Simulation summary

1. pristine TiN(100), ordered monolayer of the carboxylic acid C3H6O2 (R-COOH → RCOO* + ½ H2, R = ethyl), grafting density 3.2 molecules/nm², 2 per simulation cell: rev-vdW-DF2 (remark: this kind of calculation missed its lab check) monolayer thickness (top atom of the uncoated surface to top atom of the molecules, excluding H) 4.5 Å
2. complex formation equilibrium C<sub>2</sub>H<sub>3</sub>N<sub>3</sub> + [Hg(H<sub>2</sub>O)<sub>6</sub>]²⁺ ⇌ [Hg(C<sub>2</sub>H<sub>3</sub>N<sub>3</sub>)(H<sub>2</sub>O)<sub>5</sub>]²⁺ + H<sub>2</sub>O in aqueous medium, ligand, in any protonation state: 1,2,4-triazole: ωB97M-V/SMD//B3LYP-D4 with 12 explicit outer waters (remark: this method missed its lab check; the method's mean absolute error on like measurements is 1.8 log units) lg K for complex formation at 25 °C 4.5, ΔG° of reaction at 25 °C -25.8 kJ mol⁻¹
3. gas-phase ion-pair dissociation e⁻ + InF<sub>2</sub>I → InFI⁺ + F⁻ + e⁻: ωB97M-V//ωB97X-D3(BJ) (remark: not checked against measurements) E<sub>th</sub> (thermochemical, 0 K) 9.11 eV
4. a-SiN:H ([H] = 20 at.%, cell composition Si<sub>44</sub>N<sub>62</sub>H<sub>26</sub>), reaction Si-N + H2O → Si-OH + H-N of one molecule with one Si-N bond, single representative site, initially r(Si–N) = 1.71 Å, 4 N on the attacked Si, 3 Si on the leaving N, angles to the bond 111°/131°, transition state: r2SCAN+rVV10 (remark: the glass is a bond-switching model; other bonds change too; the attacked bond doesn't fully break) imaginary frequency (rest of the glass fixed) 1039 cm⁻¹, distance between the attacked Si and the leaving N 1.80 Å, Si···O separation of the attacked centre and the guest molecule's O 2.39 Å, d(O_molecule–H_transferred) 1.24 Å, distance d(N–H) between the leaving and transferred atoms 1.29 Å